DFT results

- cubic GaSb (gallium antimonide) (#216), O_Sb at the (110) APB, charge state +1: r2SCAN (VASP) (remark: not checked against measurements; the charge may not stay on the guest; may be too low, as whole planes slid) segregation energy (on the site nearest the fault plane, negative if bound) 0.060 eV, segregation energy (on the lowest site near the fault, negative if bound) -0.065 eV
- hexagonal Si (silicon) (#194), Hf-on-Si substitutional defect at the (0001)-plane I3 (T2) SF, charge state 0: HSE06 on r2SCAN geometries (VASP) (remark: not checked against measurements; a lower structure may be missing) segregation energy (on the site nearest the fault plane, negative if bound) 0.236 eV, segregation energy (on the lowest site near the fault, negative if bound) -0.025 eV
- substitutional Zr at the Si site 3.0 Å below the Co/Si-terminated CoSi(100) surface: rev-vdW-DF2 (remark: this method missed its lab check on pure metals) segregation energy (from the like site 4.4 Å deep, negative if this site is favored) -0.17 eV
- cubic TiN (titanium nitride) (#225), chromium on a titanium site at a coherent twin boundary on (111) passing through the cation plane: r2SCAN (remark: not checked against measurements) segregation energy (on the site nearest the fault plane, negative if bound) 0.592 eV, change in the fault energy per 1% of sites (estimated for a dilute random solution) 8.9 mJ/m²
- Br in place of one Mo atom 1.2 Å below the Si-terminated hexagonal MoSi2(10-11) surface, Br relaxes off the site: BEEF-vdW on rescaled rev-vdW-DF2 geometries (remark: the same calculation in rev-vdW-DF2 missed its lab check on pure metals; metastable, as the impurity lies lower away from the site; reference state: a host atom moved far off its site) segregation energy (from the like site 4.6 Å deep, negative if this site is favored) -5.10 eV
- single Ir-for-Si substitution in the surface plane of Ti₅Si₃(0001) with mixed Si/Ti termination: BEEF-vdW on rescaled rev-vdW-DF2 geometries (remark: the same calculation in rev-vdW-DF2 missed its lab check on pure metals; reference state: run without spin, though it may be magnetic) segregation energy (from the like site 5.1 Å deep, negative if this site is favored) -0.34 eV
- cubic Ge (germanium) (#227), interstitial oxygen at a coherent (111) twin boundary, charge state 0: PBEsol on rescaled r2SCAN geometries (VASP) (remark: not checked against measurements) segregation energy (on the lowest site in the fault, negative if bound) -0.093 eV
- Al-terminated NiAl(100) slab with one Zn atom substituted for Al in its uppermost atomic plane: RPBE on rescaled rev-vdW-DF2 geometries (remark: the same calculation in rev-vdW-DF2 missed its lab check on pure metals) segregation energy (from the like site 5.7 Å deep, negative if this site is favored) -0.75 eV
- single Zr-for-Ni substitution in the outermost atomic layer of the Ni-terminated (100) facet of δ-Ni₂Si, shortest axis b, longest axis c: RPBE on rescaled rev-vdW-DF2 geometries (remark: the same calculation in rev-vdW-DF2 missed its lab check on pure metals) segregation energy (from the like site 4.4 Å deep, negative if this site is favored) -0.56 eV
- single Sb-for-Ti substitution 4.2 Å deep in the Si-terminated C49-TiSi₂(021) slab, axes a < c < b: RPBE on rescaled rev-vdW-DF2 geometries (remark: the same calculation in rev-vdW-DF2 missed its lab check on pure metals; the real surface would probably be partly covered by its own adatoms; reference state: metastable, as a structure with a displaced host atom lies over 1 eV lower) segregation energy (from the like site 4.5 Å deep, negative if this site is favored) 0.22 eV
- S in place of one Si atom 2.1 Å below the Sc-terminated ScSi(010) surface, axes c < a < b: r2SCAN+rVV10 on rescaled rev-vdW-DF2 geometries (remark: the same calculation in rev-vdW-DF2 missed its lab check on pure metals; run without spin, though it may be magnetic; reference state: run without spin, though it may be magnetic) segregation energy (from the like site 5.4 Å deep, negative if this site is favored) -0.39 eV
- single Ni dopant replacing a host atom 3.0 Å under the Mo(100) surface: BEEF-vdW on rescaled rev-vdW-DF2 geometries (remark: the same calculation in rev-vdW-DF2 missed its lab check on pure metals; reference state: run without spin, though it may be magnetic) segregation energy (from the like site 4.6 Å deep, negative if this site is favored) 0.00 eV